DFT results

We ran HSE06 on interstitial O near the a-HfO₂/a-InGa₃Zn₂O₈ interface (0.7 Å into the amorphous HfO2 from interface 1, bonded to 1 O at charge +2, bonded to 2 Hf + 2 Zn at charge -2) (remark: one site in one model; shallow levels aren't counted; includes a wider rearrangement of the stack; its depth differs with its charge) and found that its most stable defect charge state with the Fermi energy at the amorphous InGa₃Zn₂O₈ valence-band edge is 2 e and its stable charge state at the CBM of amorphous InGa₃Zn₂O₈ is -2 e.